{"formula": "BaCaTi₂O₆", "sg": "P4/mmm", "case": "+1% (001) biaxial strain", "xc": "rigid-ion Morse (force field)", "volume [Å³/atom]": 12.2}
{"formula": "spinel Ni₃O₄", "xc": "SevenNet-l3i5 (machine-learned potential)", "volume [Å³/atom]": 9.8}